α-NaFeO2-type SrHfN$_{2}$ by r2SCAN+rVV10 → frequency of the softest optical mode at the Brillouin-zone center 92 cm-1, maximum zone-center phonon frequency with LO-TO splitting 620 cm-1, mean polar phonon frequency 129 cm-1
RbCu$_{3}$S$_{2}$ (C2/m, monoclinic) by HSE → calculated band gap 1.52 eV
Hg$_{3}$Sb$_{2}$Se$_{6}$ (I$\bar{4}$3m, cubic) by r2SCAN+rVV10 → ρ 6.25 g cm⁻³, cohesive energy (E$_{coh}$) 2.43 eV per atom
CsAgO (Cmcm) by GGA-PBEsol → calculated band gap 1.43 eV